Q: What does RPBE give for the W_Si substitutional defect at the (114) symmetric [1-10]-tilt grain boundary in C11b MoSi<sub>2</sub> (one solute atom per 0.81 nm²) (remark: not checked against measurements; the fracture surfaces are metastable)?
A: The change in Griffith work of interfacial separation per solute atom (Rice-Wang, negative if embrittling), solute kept at the site where cleavage finds it is 1.35 eV.

Task: estimate the GGA-PBEsol result for Cl substituting for Si at the coincidence interface of tetragonal MoSi<sub>2</sub>(110) with bcc Ta(110) (one solute atom per 1.06 nm², matched at 3:7 surface cells, rotated by 24.7°, Ta strained by 1.4% and -3.1%) (remark: the same calculation in r2SCAN missed its lab check; an idealized interface, with no sites tried inside the Ta; the conductor would break within itself first).
Answer: solute-induced change in the work of separation per solute atom in the Rice-Wang model, solute on the MoSi<sub>2</sub> side after fracture (negative = embrittling) -2.98 eV

Task: estimate the GGA-PBEsol result for Pt at the (10-11)[1-210] symmetric tilt grain boundary of hcp Ru (one solute atom per 0.66 nm²) (remark: only its sign in r2SCAN was checked against measurements).
Answer: Δ(2γ_int) per solute atom in the Rice-Wang model, solute at its most stable site on either fracture surface (negative = embrittling) -0.77 eV

Q: What does RPBE give for Mg at the Σ19 (116)[1-10] symmetric tilt grain boundary in bcc Mo (one solute atom per 0.61 nm²) (remark: only its sign in r2SCAN was checked against measurements)?
A: The change in Griffith work of interfacial separation per solute atom (Rice-Wang, negative if embrittling), solute kept at the site where cleavage finds it is -0.52 eV.

Q: What does RPBE give for V at the Mo/β-Si<sub>3</sub>N<sub>4</sub> coincidence phase boundary, (110) plane of Mo against (0001) plane of β-Si<sub>3</sub>N<sub>4</sub> (one solute atom per 1.05 nm², matched at 15:2 surface cells, rotated by 19.5°, Si3N4 strained by 3.6% and 1.5%) (remark: the same calculation in r2SCAN missed its lab check; an idealized interface, with no sites tried inside the Si3N4; the fracture surfaces are metastable; the parted face has a broken bond, near which the guest sits; includes a transfer of charge that parted faces wouldn't have)?
A: The solute-induced change in the work of separation per solute atom in the Rice-Wang model, solute on the Si<sub>3</sub>N<sub>4</sub> side after fracture (negative = embrittling) is -1.34 eV.

Task: estimate the RPBE result for W_Ni at the CSL interface between NiAl(110) and bcc Ta(110) (one solute atom per 0.70 nm², matched at 2:3 surface cells, rotated by 0°, Ta strained by 0.1% and 0.1%) (remark: the same calculation in r2SCAN missed its lab check; an idealized interface, with no sites tried inside the Ta; the conductor would break within itself first).
Answer: solute-induced change in the work of separation per solute atom in the Rice-Wang model, solute on the NiAl side after fracture (negative = embrittling) 0.76 eV

Task: estimate the GGA-PBEsol result for phosphorus substituted on an Si site at the coincidence interface of tetragonal MoSi<sub>2</sub>(110) with TiN(001) (one solute atom per 1.06 nm², matched at 6:12 surface cells, rotated by 1.7°, TiN strained by 2.7% and -3.8%) (remark: the same calculation in r2SCAN missed its lab check; an idealized interface, with no sites tried inside the TiN).
Answer: solute-induced change in the work of separation per solute atom in the Rice-Wang model, solute on the MoSi<sub>2</sub> side after fracture (negative = embrittling) 0.20 eV

Q: What does RPBE give for Zr_Al at the (211) twin boundary in θ-CuAl<sub>2</sub> (one solute atom per 0.74 nm²) (remark: not checked against measurements)?
A: The Δ(2γ_int) per solute atom in the Rice-Wang model, solute at its most stable site on either fracture surface (negative = embrittling) is 0.32 eV.

Q: What does r²SCAN give for Ta substituting for Al at the Σ5 (310)[001] symmetric tilt grain boundary in L1_2-Al<sub>3</sub>Sc (one solute atom per 1.06 nm²) (remark: not checked against measurements)?
A: The change in Griffith work of interfacial separation per solute atom (Rice-Wang, negative if embrittling), solute kept at the site where cleavage finds it is 1.04 eV, the solute-induced change in work of separation, without solute migration to a more stable surface site is 0.16 J/m2 and the solute segregation energy to the free surface of Al<sub>3</sub>Sc, substitutional bulk reference, no migration to another surface site after cleavage (negative favours segregation) is -0.47 eV.

Task: estimate the RPBE result for P in place of Ir at the IrAl(110) / TaN(0001) (WC-type, Ta-terminated) coincidence interface (one solute atom per 1.14 nm², matched at 9:16 surface cells, rotated by 5.9°, TaN strained by -0.4% and -4.2%) (remark: the same calculation in r2SCAN missed its lab check; an idealized interface, with no sites tried inside the TaN; the conductor would break within itself first).
Answer: solute-induced change in the work of separation per solute atom in the Rice-Wang model, solute on the TaN side after fracture (negative = embrittling) -2.07 eV

Task: estimate the RPBE result for Al solute at the Σ7(321)[-111] STGB of fcc Ir (one solute atom per 0.83 nm²) (remark: only its sign in r2SCAN was checked against measurements).
Answer: Δ(2γ_int) per solute atom in the Rice-Wang model, solute at its most stable site on either fracture surface (negative = embrittling) -0.71 eV

Q: What does RPBE give for interstitial B at the coincidence interface of tetragonal MoSi2(110) with N-terminated wurtzite AlN(000-1) (one solute atom per 0.71 nm², matched at 4:9 surface cells, rotated by 0.1°, AlN strained by -2.8% and -3.1%) (remark: the same calculation in r2SCAN missed its lab check; an idealized interface, with no sites tried inside the AlN; the fracture surfaces are metastable; the conductor would break within itself first)?
A: The solute-induced change in the work of separation per solute atom in the Rice-Wang model, solute on the MoSi<sub>2</sub> side after fracture (negative = embrittling) is -0.46 eV.